Computed values

Calculations on Ba5Ga5Bi in P-6m2 with r²SCAN yield an interband part of Im ε(ω) at a photon energy of 0.5 eV of 18, an interband part of Im ε(ω) at a photon energy of 0.75 eV of 11, an interband part of Im ε(ω) at a photon energy of 1 eV of 22, an interband part of Im ε(ω) at a photon energy of 1.25 eV of 28, an interband part of Im ε(ω) at a photon energy of 1.5 eV of 29 and an interband part of Im ε(ω) at a photon energy of 2 eV of 17.

With r²SCAN, we obtain for La3NiIn11 intermetallic in P4/mmm an interband part of Im ε(ω) at a photon energy of 0.5 eV of 88, an interband part of Im ε(ω) at a photon energy of 0.75 eV of 49, an interband part of Im ε(ω) at a photon energy of 1 eV of 42, an interband part of Im ε(ω) at a photon energy of 1.25 eV of 40, an interband part of Im ε(ω) at a photon energy of 1.5 eV of 34 and an interband part of Im ε(ω) at a photon energy of 2 eV of 25.

With r²SCAN, we obtain for La2In3 intermetallic in Fdd2 an interband part of Im ε(ω) at a photon energy of 3 eV of 11 and an interband part of Im ε(ω) at a photon energy of 5 eV of 7.3.

With r²SCAN, we obtain for NiAu6Zn2 intermetallic in C2/m an interband part of Im ε(ω) at a photon energy of 3 eV of 7.5 and an interband part of Im ε(ω) at a photon energy of 5 eV of 5.2.